Calculated properties

formula; symmetry; case; functional; remark; result
TiC (titanium carbide); #225; Pd substitutional on C, rich limits from the elemental reference phases or the onset of spontaneous vacancy formation, neglecting secondary compound phases; DFT-r2SCAN; not checked against measurements; "solution energy of Pd under Ti-rich conditions, relative to bulk Pd 3.67 eV; solution energy of Pd under C-rich conditions, relative to bulk Pd 4.47 eV"
MoC (molybdenum monocarbide); #187; Cr interstitial defect; RPBE on r²SCAN geometries; not checked against measurements; dissolution energy of Cr, referenced to bulk Cr 6.32 eV